DFT results

Formula & Space group & System & Method & Remark & Result \\
\hline
rhombohedral Sn$_{2}$RbCsO$_{3}$ & R$\bar{3}$m, no. 166 & S substitutional on O ($\mathrm{S_{O}}$), on 1 of 12 sublattice sites & CAM-B3LYP & - & calculated width of the largest electronic gap close to E$_{F}$ 4.816 eV; calculated occupied-unoccupied gap 4.816 eV \\
orthorhombic In$_{4}$Cu$_{4}$Se$_{5}$S$_{3}$ & Imm2, no. 44 & - & r²SCAN & - & formation energy -0.59 eV/atom \\
monoclinic Zn$_{3}$MgS$_{2}$Te$_{2}$ & Pm, no. 6 & - & GGA-PBEsol & - & bulk elastic modulus 55 GPa \\
tetragonal VK$_{3}$O$_{8}$ & I$\bar{4}$2m, no. 121 & Ti substitutional on vanadium ($\mathrm{Ti_{V}}$), on 1 of 4 sublattice sites & r²SCAN & - & lattice parameter a 6.725 Å; unit cell dimension c 7.611 Å; mean distance between the dopant and its 8 nearest neighbours 1.989 Å; atomic volume change ΔΩ/Ω$_{0}$ 0.907 % \\
orthorhombic NiSrAs$_{2}$ & Cmcm, no. 63 & (100) facet, 8.7 Å thick & HSE & - & vacuum work function 3.54 eV \\
hexagonal Y$_{5}$Ge$_{3}$C & P6$_{3}$/mcm, no. 193 & Sn substitutional on Ge ($\mathrm{Sn_{Ge}}$), doped with 16.7% tin & GGA-PBEsol & - & near-Fermi-level density of states (DOS, window half-width ≈ 0.4 eV) 0.555 states/eV per atom \\
monoclinic Mo$_{8}$Nb$_{2}$Hf & C2/m, no. 12 & - & r²SCAN & - & mean atomic volume 16.4 Å^3/atom \\
tetragonal Al$_{2}$BaTe$_{4}$ & P4/nbm, no. 125 & (101) facet, 5.2 Å thick & HSE & - & conduction band minimum below the vacuum level 2.76 eV \\
Li4Ca2MgSi2N6 & C2/m & Pb substituting for Li, 1 in 12 & HSE & - & lattice parameter a 6.306 Å; unit-cell parameter b 9.760 Å; unit cell dimension c 5.688 Å; mean distance between the dopant and its 7 nearest neighbours 2.618 Å; atomic volume change ΔΩ/Ω$_{0}$ 8.370 % \\
triclinic TiTaNbHfC$_{4}$ & P$\bar{1}$, no. 2 & - & HSE12+SOC & doubtful: it includes the strain energy of another functional's geometry & mixing energy relative to HfNbTi$_{2}$C$_{4}$ and HfNbTa$_{2}$C$_{4}$ in the C2/m structure -15.33 meV/atom \\
orthorhombic AlGa$_{4}$N$_{4}$P & Imm2, no. 44 & neutral N on the P site ($\mathrm{N_{P}}$), 50 atoms per supercell, pure elements as reference & r²SCAN+D3(BJ)+SOC & doubtful: it includes the strain energy of another functional's geometry & E$_{f}$ -1.82 eV \\
tetragonal Ni$_{3}$La$_{2}$P$_{4}$ & P$\bar{4}$m2, no. 115 & neutral vacant La site ($\mathrm{Va_{La}}$), supercell of 36 atoms & HSE & - & near-Fermi-level density of states (DOS, window half-width ≈ 0.4 eV) 0.338 states/eV per atom \\
rhombohedral potassium hexachlorocadmate & R$\bar{3}$c, no. 167 & neutral vacant K site ($\mathrm{Va_{K}}$) (8-fold site), supercell of 44 atoms & r²SCAN & - & net spin magnetic moment per cell 1 μ_B; maximum spin magnetic moment on a single atom 0.070 μ_B \\
cubic PdRb$_{2}$F$_{6}$ & Fm$\bar{3}$m, no. 225 & (111) facet, 14.8 Å thick & HSE & - & ionization potential 8.65 eV \\
orthorhombic Ni$_{2}$La$_{3}$Si$_{3}$ & Cmcm, no. 63 & (010) facet, 10.9 Å thick & r²SCAN+rVV10 & - & specific surface energy 1.08 J/m² \\
tetragonal AlFe$_{2}$Hf & P4/mmm, no. 123 & neutral Fe on the Hf site ($\mathrm{Fe_{Hf}}$), 32 atoms per supercell, pure elements as reference & SevenNet-0 (machine-learned potential) & - & E$_{f}$ 1.05 eV \\
hexagonal GaIr$_{3}$Y$_{2}$ & P6$_{3}$/mmc, no. 194 & (10$\bar{1}$0) facet, 4.7 Å thick & r²SCAN & - & nearest-neighbor distance averaged over all atoms 2.688 Å; film thickness measured between the outermost atomic centers 3.528 Å; smallest interatomic separation 2.538 Å \\
trigonal HgCd$_{7}$S$_{6}$Te$_{2}$ & P3m1, no. 156 & neutral vacant S site ($\mathrm{Va_{S}}$) (site 2 of 6), supercell of 48 atoms & B1WC & - & calculated width of the largest electronic gap close to E$_{F}$ 0.330 eV; calculated occupied-unoccupied gap 0.330 eV \\
monoclinic Nb$_{4}$AsP$_{3}$ & Pm, no. 6 & neutral vacant Nb site ($\mathrm{Va_{Nb}}$) (site 6 of 8), 32 atoms per supercell, pure elements as reference & PET-OMat-S+D3(BJ) (machine-learned potential) & - & E$_{f}$ 4.12 eV \\
tetragonal ZrYN$_{2}$ & P4/mmm, no. 123 & neutral vacant Y site ($\mathrm{Va_{Y}}$), supercell of 32 atoms & DFT-LDA & - & near-Fermi-level density of states (DOS, window half-width ≈ 0.4 eV) 0.167 states/eV per atom \\
cubic InPtZr & F$\bar{4}$3m, no. 216 & Co substitutional on Pt ($\mathrm{Co_{Pt}}$), on 1 of 8 sublattice sites & r²SCAN & doubtful: the average over energy may be far from the value at the Fermi level itself, and can even change the other way & near-Fermi-level density of states (DOS, window half-width ≈ 0.4 eV) 1.193 states/eV per atom \\
trigonal Al$_{3}$GaAsSb$_{3}$ & P3m1, no. 156 & neutral Sb on the As site ($\mathrm{Sb_{As}}$), 32 atoms per supercell, pure elements as reference & GGA-PBEsol & - & E$_{f}$ 0.25 eV \\
tetragonal ZnAg$_{3}$Y$_{4}$ & P4/mmm, no. 123 & Au substitutional on Zn ($\mathrm{Au_{Zn}}$), on 1 of 4 sublattice sites & r²SCAN & - & lattice parameter a 3.603 Å; unit cell dimension c 14.50 Å; mean distance between the dopant and its 8 nearest neighbours 3.090 Å; atomic volume change ΔΩ/Ω$_{0}$ 0.123 % \\
monoclinic CN$_{5}$H$_{4}$Cl & Cc, no. 9 & Te substitutional on Cl ($\mathrm{Te_{Cl}}$), on 1 of 4 sublattice sites & GGA-PBEsol & - & ΔE$_{sub}$ 3.29 eV \\